AgGaSTe in Aem2 by PET-OMat-S (machine-learned potential) (remark: without LO-TO splitting) -> highest Γ-point phonon frequency 316 cm-1
MgPbS2 in Pmmn, -1% uniaxial strain along [100] by DFT-PBEsol (remark: without LO-TO splitting) -> highest Γ-point phonon frequency 276 cm-1